Simulation summary

Crystal  Space group  System  Method  Remark  Result
CdSn2I6  C2/m  -  HSE06 with spin-orbit coupling where it matters, at 300 K  -  HSE06 hole DOS mass 1.92 m₀
GeSeS  P21/c  carriers: holes  HSE06 with spin-orbit coupling where it matters, at 300 K  -  HSE06 hole DOS mass 1.86 m₀
CaGa2N2  No. 58  -  HSE06 with spin-orbit coupling where it matters, at 300 K  -  HSE06 hole DOS mass 0.80 m₀
infinite-layer SrCuO2  -  -  DFT-HSE06  without spin-orbit coupling  HSE06 hole DOS mass 4.33 m₀; N_v*K* for holes (HSE06) 16.9; smallest principal hole effective mass (HSE06) 0.44 m₀; smallest HSE06-calculated vertical energy distance from the hole band to the next band near the VB edge 0.82 eV; assured HSE06 complexity factor for holes 16.9; assured m*_DOS,h (HSE06) 4.33 m₀
CsGeCl3  No. 217  carriers: holes  HSE06 with spin-orbit coupling where it matters, at 300 K  -  HSE06 hole DOS mass 0.21 m₀
Si10C9  No. 21  carriers: holes  HSE06 with spin-orbit coupling where it matters, at 300 K  -  HSE06 hole DOS mass 1.45 m₀
Zn2SnAs2I2  No. 115  -  DFT-HSE06  -  HSE06 hole DOS mass 0.70 m₀; HSE06 electron DOS mass 0.19 m₀; N_v*K* for holes (HSE06) 0.8; smallest principal hole effective mass (HSE06) 0.70 m₀; maximum effective mass of holes over all directions with the HSE06 hybrid functional 1.39 m₀; smallest HSE06-calculated vertical energy distance from the hole band to the next band near the VB edge 0.07 eV
NaLiCa4Sb2O2  No. 10  -  HSE06 with spin-orbit coupling where it matters, at 300 K  -  HSE06 hole DOS mass 0.43 m₀; HSE06 electron DOS mass 0.47 m₀
rhombohedral GeTe  -  -  HSE06 with spin-orbit coupling where it matters, at 300 K  -  HSE06 hole DOS mass 0.99 m₀
TiSnO3  No. 87  -  DFT-HSE06  -  HSE06 hole DOS mass 0.89 m₀; N_v*K* for holes (HSE06) 1.0; smallest principal hole effective mass (HSE06) 0.66 m₀; maximum effective mass of holes over all directions with the HSE06 hybrid functional 2.11 m₀; smallest HSE06-calculated vertical energy distance from the hole band to the next band near the VB edge 1.12 eV; assured HSE06 complexity factor for holes 1.0
layered LiRhO2  R-3m  -  HSE06 with spin-orbit coupling where it matters, at 300 K  -  HSE06 hole DOS mass 9.86 m₀
(H3O)2TeCl6  No. 148  -  HSE06 with spin-orbit coupling where it matters, at 300 K  -  HSE06 hole DOS mass 4.23 m₀
K6NaMg7H8F13  Cm  -  HSE06 with spin-orbit coupling where it matters, at 300 K  -  HSE06 hole DOS mass 2.30 m₀
CsRbKSb  No. 216  -  HSE06 with spin-orbit coupling where it matters, at 300 K  -  HSE06 hole DOS mass 5.18 m₀
HfNbWO6(AsO4)  No. 3  carriers: holes  HSE06 with spin-orbit coupling where it matters, at 300 K  -  HSE06 hole DOS mass 4.47 m₀
InAlO2  Fd-3m  -  HSE06 with spin-orbit coupling where it matters, at 300 K  -  HSE06 hole DOS mass 0.25 m₀
WAs2Te2  R3m  -  HSE06 with spin-orbit coupling where it matters, at 300 K  -  HSE06 hole DOS mass 0.93 m₀
Zr4TeS11  No. 6  carriers: holes  HSE06 with spin-orbit coupling where it matters, at 300 K  -  HSE06 hole DOS mass 1.48 m₀
FeGa3N4  Pmm2  carriers: holes  HSE06 with spin-orbit coupling where it matters, at 300 K  without spin-orbit coupling  HSE06 hole DOS mass 8.56 m₀
SiSeS  No. 14  -  HSE06 with spin-orbit coupling where it matters, at 300 K  -  HSE06 hole DOS mass 8.77 m₀
ZrTeSe2  Pm  -  HSE06 with spin-orbit coupling where it matters, at 300 K  -  HSE06 hole DOS mass 1.33 m₀; HSE06 electron DOS mass 0.72 m₀
SrCrO2  P4/mmm  -  HSE06 with spin-orbit coupling where it matters, at 300 K  without spin-orbit coupling  HSE06 hole DOS mass 6.83 m₀
Ge5S18  No. 3  carriers: holes  HSE06 with spin-orbit coupling where it matters, at 300 K  -  HSE06 hole DOS mass 4.63 m₀
As2Se3  No. 12  -  HSE06 with spin-orbit coupling where it matters, at 300 K  -  HSE06 hole DOS mass 2.32 m₀